Task: estimate the r2SCAN+rVV10 result for the reaction In(CH3)3(g) → In(CH3)2* + CH3* (dissociative adsorption; In(CH3)2 goes to the Si rest atom and CH3 to the Si adatom) at an adatom and the nearest rest atom (bare Si and bare Si) on clean Si(111)-2×2 with adatoms (1.54 nm² cell).
Answer: length of the new In-Si bond in the product 2.59 Å and length of the new C-Si bond in the product 1.88 Å